Computed values

monoclinic PtV5 (C2/m, #12) | r2SCAN | volumetric mass density 9.262 g cm⁻³ | average distance from each atom to its closest neighbor 2.562 Å | lattice constant a 9.395 Å | unit-cell edge length b 3.055 Å | unit-cell parameter c 5.926 Å | conventional unit-cell parameter β 108.5 deg
monoclinic BiSSbTe2 (Cm, #8) | rVV10 (remark: doubtful: the gap is so narrow that the bands may be inverted) | electron effective mass 0.16 m0